formula; symmetry; system; functional; remark; result
Pd5GeSi4; P4/mmm; on the lattice of Ru5GeSi4; r2SCAN; -; electrical resistivity at 300 K 12.6 micro-ohm cm
ordered Sc₀.₅Al₀.₅N; P4/mmm, #123; biaxial ε∥ = +1.2%, (001) plane; WC; -; "ΔE vs. the undeformed cell 3.746 meV atom⁻¹; average in-plane normal stress (+ tensile, − compressive) 5.076 GPa"
AgB; P-3m1, #164; -; TM; -; V/N 12.4 Å³ per atom
MgSi2O5; Cmcm; -; PBEsol; doubtful: two programs disagree under PBEsol; compression modulus 173 GPa